With SevenNet-l3i5+D3(BJ) (machine-learned potential), we obtain for KNaNb2O6 (sodium potassium niobate) (P4/mmm) a formation energy referenced to the Pm-3m phases of KNbO3 and NaNbO3 of 0.450 meV atom⁻¹.